[r²SCAN+rVV10] L12-ordered CrPt3: formation energy = -0.33 eV per atom
[r2SCAN] KLaTe2 (No. 166): formation energy = -1.77 eV per atom
[rev-vdW-DF2] Pm2SCl2 (No. 166): formation energy = -2.23 eV per atom
[r²SCAN+rVV10] Li2Sn2S3 (No. 2): formation energy = -0.88 eV per atom
[r²SCAN+rVV10] Bi8Te7 (No. 164): formation energy = -0.21 eV per atom
[r2SCAN] Cs4IrO4 (C2/m): formation energy = -1.34 eV per atom
[HSE06] Cs2GeF6 (No. 225): formation energy = -2.89 eV per atom
[r²SCAN+rVV10] Pr3RuGe2 (No. 62): formation energy = -0.74 eV per atom
[r2SCAN] ZnBe3Te4 (No. 121): formation energy = -0.48 eV per atom
[r²SCAN+U] Nd3FeO6 (No. 36): formation energy = -3.25 eV per atom
[r2SCAN] Fe8Co2Ga (C2/m): formation energy = -0.11 eV per atom
[r2SCAN] Ca3SiO5 (No. 186): formation energy = -3.27 eV per atom [expt.: Ca3SiO5 (phase not stated): formation enthalpy -2929.2 kJ/mol (single crystal, 298 K)]